HSE06 ΔSCF on r2SCAN geometries predicts that a Zn atom (with a share of the trapped electrons; neighbours O at 1.92, 2.10 and 2.19 Å; nearest metal In at 2.68 Å; 1.73 Å from the defect) at an O vacancy (charge 0; the missing O was bonded to 1 In and 3 Zn; nearest metals In at 1.4 Å, Zn at 1.7 Å, Zn at 2.1 Å, Zn at 2.4 Å and Ga at 3.7 Å) in a-InGaZnO4 (cooling rate 270 K/ps) (remark: not checked against measurements; a learned potential made the glass) has a zinc 2p core-level binding energy minus its mean value in the film without defects of 0.69 eV.